DFT results

formula & system & method & remark & log10 of the ratio of the uptake rate on Ru(0001) to that on SiO₂ at 150 °C & log10 of the ratio of the uptake rate on Ru(0001) to that on SiO₂ at 250 °C & log10 of the ratio of the uptake rate on Ru(0001) to that on SiO₂ at 350 °C \\
\hline
clean Ru(0001) vs. amorphous SiO₂ with 4.1 OH/nm² & initial uptake of tetrakis(dimethylamido)titanium after the inhibitor bis(dimethylamino)dimethylsilane (100 Pa; a full layer wherever it stays), precursor supplied at 10 Pa & transition-state theory on optB88-vdW//r2SCAN+rVV10 (no better than guessing on published processes) & r2SCAN+rVV10 missed its lab check on sticking probabilities; first steps on ideal surfaces, not a film's selectivity; one patch of a glass that a learned potential made; the slab has a lower form; this approach missed its lab check on selectivity; uptake on Ru(0001) may be too high; uptake on SiO2 may be too high & -11.9 & -10.2 & -9.1 \\